DFT results

Pca21-phase ZrO₂ with germanium on 6.25% of its cation sites and charge-uncompensated vacancies on 3.12% of its O sites (stress-free, one quasi-random Zr30Ge2O62 cell, uniform polarization reversal through the tetragonal structure) was studied in r²SCAN+rVV10 (remark: not checked against measurements; the tetragonal structure is distorted; the reversed state isn't stable), where its barrier height to the tetragonal (t) phase equals 22.2 meV per formula unit. The initial uptake of MoOCl4 after the inhibitor acetic acid (100 Pa; a layer with a one-molecule gap in each cell wherever it stays) on bare TiN(100) versus amorphous Al2O3 with 7.2 OH per nm² (precursor at 10 Pa) was studied in transition-state theory on optB88-vdW//r²SCAN+rVV10 (no better than guessing on published processes) (remark: r2SCAN+rVV10 missed its lab check on sticking probabilities; first steps on ideal surfaces, not a film's selectivity; one patch of a glass that a learned potential made; the slab has a lower form; this approach missed its lab check on selectivity; uptake on TiN(100) is rough), where its log10(rate on TiN(100) / rate on Al₂O₃) at 250 °C equals 10.9. Within TASK, an O vacancy plus added NH near the interface between amorphous Al₂O₃ and the amorphous InGaZnO₄ beneath it (0.6 Å into the amorphous Al2O3 from interface 1) (remark: one site in one model; shallow levels aren't counted; the passivant doesn't stay bonded at the defect) is found to have a most stable defect charge state with the Fermi energy at the amorphous InGaZnO₄ valence-band edge of 1 e and a stable defect charge for the Fermi level at the bottom of the conduction band of amorphous InGaZnO₄ of 0.00 e. Within PBEsol + Landauer transport, P substituting for Al at the Σ3 (112)[1-10] symmetric tilt grain boundary in CsCl-type NiAl (1.24 solute atoms per nm²) (remark: the same calculation in r2SCAN missed its lab check on pure metals' clean boundaries; may not be converged) is found to have a change in specific resistance relative to the clean grain boundary of 0.071 fΩ m², an AR of 0.352 fΩ m², an average electron reflection coefficient of 27.0 % and an areal Landauer conductance of 0.7674 ×10¹⁵ S/m². The reaction Cu* + HCOOH(g) → Cu(HCOO)* + H* (on O) at a top Cu atom (originally bonded to 3 O) on clean CuO(111) slab (1.39 nm² cell) was studied in rev-vdW-DF2//r²SCAN+rVV10 (remark: not checked against measurements; its electronic state is in doubt; r2SCAN+rVV10 distorts this crystal's cell), where its energy change on ligand uptake equals -1.55 eV. the gas-phase reaction Al(tBu)Cl2 → AlHCl2 + Me2C=CH2 was studied in transition-state theory on ωB97M(2)//PBE0-D3(BJ) (remark: not checked against measurements), where its log10 of the first-order rate coefficient at the high-pressure limit, in s⁻¹, at 200 °C equals -5.5, its log10 of the first-order rate coefficient at the high-pressure limit, in s⁻¹, at 300 °C equals -2.4 and its log10 of the first-order rate coefficient at the high-pressure limit, in s⁻¹, at 400 °C equals -0.2. A C atom (bonded to H and 2 C; one of 5 alike) of intact adsorbed aniline on F-terminated m-HfO₂(1̄11) (18.3 F nm⁻²) (coverage 0.76 per nm²) was studied in HSE06 ΔSCF on r²SCAN+rVV10 geometries (remark: its lab check passed, but had no case like this; the surface is metastable, as it has a lower form; a bond of the surface opens), where its C 1s XPS binding energy referred to the vacuum level of the surface before adsorption and calibrated to a single measured peak equals 290.86 eV. The reaction 1/2 F2(g) → F(surface) on Si(100)-p(2×2) + 6.8 F/nm², adsorbed on the bare buckled-dimer surface (1.18 nm² cell) was studied in r²SCAN+rVV10 (remark: this method missed its lab check on metals), where its average reaction energy from zero to this coverage equals -4.87 eV and its incremental reaction energy, averaged from 5.1 per nm² up to this coverage equals -4.88 eV. An O atom (bonded to 1 In, 1 Ga and 1 Zn; 3.43 Å from the defect) at interstitial H (charge -1; as a hydroxyl; nearest metals Ga at 2.5 Å, Ga at 2.6 Å, Ga at 2.6 Å, In at 2.9 Å and In at 2.9 Å) in amorphous indium gallium zinc oxide with an atomic ratio of In:Ga:Zn = 2:3:1 was studied in LAK on r²SCAN geometries (remark: such values missed their lab check; a learned potential made the glass; it may ionize in a larger cell; metals trap two of the electrons, and in HSE06 such forms are almost never as stable as charge +1), where its ¹⁷O NMR quadrupolar coupling parameter C_Q equals 4.71 MHz. Within rev-vdW-DF2, Mo(NH)(CO)₂ bound to the (001) face of β-Mo₂N terminated by both molybdenum and nitrogen is found to have a largest C-O bond length inside the adsorbate of 1.27 Å, a Mo-O bond length of the adsorbed species of 2.33 Å, a Mo-N bond length of the adsorbed species of 2.06 Å and a N-H bond length of the adsorbed species of 1.03 Å. BaPtSi₃ [I4mm] (r2SCAN structure) was studied in r²SCAN + SOC + Boltzmann transport with a constant relaxation time (remark: the same calculation in r2SCAN missed its lab check on Hall coefficients for a constant mean free path), where its low-field Hall coefficient R0 for H ∥ a at T = 295 K equals 1.89 ×10⁻¹⁰ m³/C, its ordinary part of the weak-field Hall coefficient at 295 K for H//c (RH < 0 if electron-like) equals 4.73 ×10⁻¹⁰ m³/C and its direction-averaged ordinary low-field Hall coefficient RH at 295 K (negative for electrons) equals 2.84 ×10⁻¹⁰ m³/C. the surface reaction SiH₄(ads) + I(ads) → SiH₃(ads) + HI(ads) on Si-terminated TiSi(210) (lattice parameters b < c < a) was studied in rev-vdW-DF2 (remark: not checked against measurements), where its energy of reaction with all species adsorbed separately equals 1.09 eV. The initial uptake of trimethylaluminium with no inhibitor on clean Cu(111) vs. amorphous HfO₂ with 6.7 OH/nm² (precursor at 10 Pa) was studied in transition-state theory on rev-vdW-DF2//r²SCAN+rVV10 (no better than guessing on published processes) (remark: this method missed its lab check on sticking probabilities; first steps on ideal surfaces, not a film's selectivity; one patch of a glass that a learned potential made; the limits are for a further step that takes 1 s or no time; this approach missed its lab check on selectivity; uptake on Cu(111) may be too high), where its lower bound on the base-10 logarithm of the uptake rate on Cu(111) relative to HfO₂ at 150 °C equals -7.6, its lower bound on the base-10 logarithm of the uptake rate on Cu(111) relative to HfO₂ at 250 °C equals -7.1, its lower bound on the base-10 logarithm of the uptake rate on Cu(111) relative to HfO₂ at 350 °C equals -6.6, its maximum log10 ratio of uptake rates, Cu(111) over HfO₂, at 150 °C (upper bound) equals 0.0, its maximum log10 ratio of uptake rates, Cu(111) over HfO₂, at 250 °C (upper bound) equals -0.1 and its maximum log10 ratio of uptake rates, Cu(111) over HfO₂, at 350 °C (upper bound) equals -0.5. A free-standing 1.14 nm thick (001) film of TaP [I41md] (8 atomic layers, unlike faces with the top one Ta-terminated) was studied in PBEsol + non-self-consistent spin-orbit coupling on rescaled r²SCAN geometries (remark: functionals differ widely on its moments), where its density of states at the Fermi level equals 0.679 states/(eV atom). Within DFT-PBEsol, adsorbed atomic F on the (111) surface of Cu [Fm-3m] (unreconstructed, with the A step (close-packed, with a square microfacet), on the vicinal (557) surface with terraces 12.4 Å wide, one F per 7.6 Å of step, with F at the step, in an hcp hollow, bonded to 2 Cu of the terrace and 1 Cu of the step's foot) is found to have a z − z(unrelaxed step edge) of -0.58 Å, a lateral distance from the unrelaxed step edge (positive towards the lower terrace) of 3.10 Å and a d_min(F-Cu) of 2.05 Å. Within PBEsol on r²SCAN+rVV10 geometries, polar orthorhombic Pca2₁ ZrO₂ with Y on an Zr site paired with a vacant O site at the 180° domain wall on (010) (with the tetragonal pattern reversed and the polar layers in register, which is locally Pbca, charge +1, defect at (0, 0, 0) and (0.25, -0.25, -0.25) of the non-polar parent's cell, 3-fold O site, one defect per 54 Å² of wall, wall moving with oxygen crossing the cation plane) (remark: not checked against measurements) is found to have a barrier to domain-wall motion in the defect-free reference, same wall area of 0.650 eV. Within r²SCAN on r²SCAN+rVV10 geometries, one N2 molecule in a-Si:H with 10 at.% H (H₁₂Si₁₀₈ model) (at one cell's lowest site, centred 2.77 Å from the nearest atom of the undisturbed glass, closest contact N to Si 2.77 Å) (remark: not checked against measurements; a learned potential made the glass; for the intact gas, which may also react with the glass) is found to have an incorporation energy E_inc (free-gas reference, negative means bound) of 0.71 eV. Within DFT-r2SCAN, an O atom (bonded to 2 In and 1 Ga; to 3 In and 1 Ga without the defect; 3.74 Å from the defect) at interstitial H (charge -1; as H on metal; nearest metals In at 1.8 Å, In at 2.7 Å, In at 2.7 Å, In at 3.1 Å and In at 3.1 Å) in amorphous indium gallium zinc oxide with an atomic ratio of In:Ga:Zn = 10:1:1 (remark: not checked against measurements; a learned potential made the glass; usually not the lowest form at this charge; without the cell's charged background, about 0.2 eV higher per unit of positive charge; with the core hole its sign may differ) is found to have an initial-state O 1s core-level binding energy shift relative to the O average in the defect-free film of -0.23 eV and an O 1s binding energy shift in the initial-state approximation, relative to the same atom without the defect of -0.32 eV. Within optB88-vdW on rev-vdW-DF2 geometries, an ordered monolayer of the sulfonic acid C6H6O3S (R-SO3H → RSO3* + ½ H2, R = phenyl) on bare W(110) substrate (3.54 molecules per nm², 1 per cell) (remark: not checked against measurements) is found to have a grafting energy per molecule from the vapour onto the ungrafted surface (favourable when negative) of -2.83 eV. Within RPBE//rev-vdW-DF2, the dissociation of adsorbed CH₃CH₂CH₃ into adsorbed CH₃CHCH₃ and H on Mo/Si-terminated tetragonal MoSi₂(110) is found to have a transition-state energy referenced to the vapor-phase reactant of 1.41 eV. one Pt atom on a perfect, vacancy-free 1H-MoTe₂ ML sheet (freestanding) (at the transition state for passing through) was studied in r²SCAN+rVV10, where its magnitude of z relative to the sheet midplane equals 2.68 Å, its Bader partial charge of platinum equals -0.44 e, its site-projected moment of Pt (Hirshfeld scheme) equals 0.00 μ_B, its total magnetization equals 0 μ_B, its shortest Pt–Te interatomic distance equals 2.48 Å and its deformation energy, E_def, of the 2D sheet equals 0.76 eV. Within RPBE//r²SCAN+rVV10, the reaction In* + 3 F* + Sn(acac)2(g) → In vacancy + InF2(acac)(g) + SnF(acac)(g) at a top In atom (originally bonded to 6 F) on (011̄2) surface of InF₃ (1.17 nm² cell) (remark: r2SCAN+rVV10 missed its lab check on which materials etch) is found to have an overall ΔE per removed atom of 2.14 eV. Within a collision-limit estimate on CCSD(T)//PBE0-D3(BJ), the gas-phase reaction MgCp(nPr) → MgCp + nPr (remark: not checked against measurements) is found to have a log10(k∞,max/s⁻¹) at 200 °C of -9.1, a log10(k∞,max/s⁻¹) at 300 °C of -4.2 and a log10(k∞,max/s⁻¹) at 400 °C of -0.9. magnesium-doped wurtzite ZnO (25% of cation sites) with dopants only in alternate basal planes (stress-free, Zn36Mg12O48 cell) was studied in r²SCAN+rVV10 (remark: not checked against measurements), where its square of the thickness-mode electromechanical coupling factor kt equals 11.6 %.